First-principles data

Crystal & System & Theory & Remark & Quadrupole coupling C_Q of ⁶⁷Zn [MHz] & Field-gradient asymmetry η \\
\hline
amorphous-phase InGaZnO4 & Zn atom (bonded to 5 O; 3.45 Å from the defect) at interstitial H (charge -1; as a hydroxyl; nearest metals Ga at 2.4 Å, Ga at 2.5 Å, Zn at 2.8 Å, Ga at 2.9 Å and Ga at 3.1 Å) & r²SCAN & such values missed their lab check; a learned potential made the glass; metals trap two of the electrons, and in HSE06 such forms are almost never as stable as charge +1 & 23.5 & 0.62 \\